We ran DFT-HSE06 on PtS (space group #131) (uniaxially strained by -1.5% along [100]) (remark: without LO-TO splitting) and found that its top optical phonon is 482 cm⁻¹.